{"compound": "alpha-BeO", "system": "hydrogen-vacancy pair (H_{i}–Vac_{O}), net charge -3 e", "method": "r2SCAN", "remark": "such values missed their lab check, which had only other elements; functionals differ on Be's initial-state shifts", "ΔEB(Be 1s) w.r.t. perfect bulk (initial-state approx., 1 atom, 1.3 Å from defect center) [eV]": -4.33, "ΔEB(Be 1s) w.r.t. perfect bulk (initial-state approx., 1 atom, 1.4 Å from defect center) [eV]": -1.96, "ΔEB(Be 1s) w.r.t. perfect bulk (initial-state approx., 1 atom, 1.8 Å from defect center) [eV]": -2.64, "ΔEB(Be 1s) w.r.t. perfect bulk (initial-state approx., 1 atom, 1.9 Å from defect center) [eV]": -1.85, "ΔEB(Be 1s) w.r.t. perfect bulk (initial-state approx., 1 atom, 2.5 Å from defect center) [eV]": -1.60, "initial-state ΔEB(Be 1s), defective minus perfect crystal, for a single atom 2.7 Å from the defect centre (lower signed value of 2 site types there) [eV]": -2.65}